Calculated properties

[HSE06 hybrid DFT] an O vacancy near the interface of amorphous Al2O3 on β-Ga2O3(-201), 0.8 Å into the β-Ga2O3 from interface 2, at a site bonded to 3 Ga (remark: one site in one model; includes a wider rearrangement of the stack; this method missed its lab check): effective correlation energy U_eff at charge state +1 = -0.97 eV
[r2SCAN meta-GGA] C at the Σ3 (111) symmetric tilt boundary about [1-10] in bcc W, 1.44 solute atoms per nm² (remark: this method missed its lab check): segregation energy at the most stable site, relative to the most stable site in bulk W (negative = bound) = -3.19 eV